{"compound": "tetragonal AgIn3As2Te2", "space_group": "P-4m2", "method": "r²SCAN+rVV10", "ΔEf [eV/atom]": -0.33}
{"compound": "Hf0.233Zr0.767N", "space_group": "Fm-3m", "system": "disordered solid solution", "method": "DFT-r2SCAN", "ΔEf [eV/atom]": -1.93}
{"compound": "orthorhombic Sr2GeO4", "space_group": "Pna21", "method": "DFT-r2SCAN", "ΔEf [eV/atom]": -2.75}
{"compound": "Al0.25Y0.75B2", "space_group": "P6/mmm", "system": "disordered solid solution", "method": "DFT-r2SCAN", "ΔEf [eV/atom]": -0.45}